Computed values

Compound & Symmetry & Case & Theory & Remark & Atomic spin population (Voronoi partitioning) [electrons] \\
\hline
HfO2 & Pca21 & La on Hf's site next to Zr on Hf's site, charge 0, spin 1/2, about C1 symmetry, nucleus: La with 8 O at 2.29 to 2.97 Å, part of the defect, 2.32 Å from the atom with the most spin & r²SCAN on HSE06 geometries & a lower, rearranged state exists; the electron may be partly the host's own & 0.033 \\
3C-SiC & F$\bar{4}$3m & vacancy-phosphorus pair ($\mathrm{Va_{C}}$–$\mathrm{P_{Si}}$), 3C polytype, charge +2, spin 1/2, about C3v symmetry, nucleus: Si with 4 C at 1.88 to 1.91 Å, 6.27 Å from the atom with the most spin, mean of 3 alike & DD-PBE0 on HSE06 geometries & - & 0.005 \\